Simulation summary

| Crystal | Theory | Remark | Activation energy Ea (reference: reactants adsorbed separately) [eV] |
|---|---|---|---|
| elementary step cyclo[CCCHCHCHCH]* + O* -> cyclo[CCCCHCHCH]* + OH* on the Rh(100) surface | optB88-vdW//rev-vdW-DF2 | the same calculation in rev-vdW-DF2 missed its lab check | 1.24 |
| elementary step cyclo[C(CHO)CHCHCHCH]* + O* -> cyclo[C(CO)CHCHCHCH]* + OH* on the Ir(100) surface | RPBE//rev-vdW-DF2 | - | 0.79 |